Computed values

At the r2SCAN level, interstitial O in a stack of amorphous Ta2O5 between TiN(001) electrodes with 5.2 more O per nm² (8.7 Å from the electrode's outer plane at interface 1, in the amorphous Ta2O5, 8.6×10¹³ per cm²) (remark: one site in one model) shows a defect charge state q at the Fermi level of the electrode of -2 e, a number of electrons transferred from the defect to the electrode (Bader) of -0.49, a Bader charge of the O atom of -1.30 e and a minimum bond length at the O atom (O–Ta bond) of 2.060 Å.
According to r2SCAN, F_O in the a-HfO2/a-SiO2 stack between TiN(001) contacts with 1.7 excess O per nm² (7.5 Å from the electrode's outer plane at interface 1 (with the amorphous HfO2), in the amorphous HfO2, at a site bonded to 3 Hf, 8.6×10¹³ per cm²) (remark: one site in one model) has a defect charge state q at the Fermi level of the electrode of 1 e, a number of electrons transferred from the defect to the electrode (Bader) of 0.41, a Bader charge of the F atom of -0.81 e and a minimum bond length at the F atom (F–Hf bond) of 2.120 Å.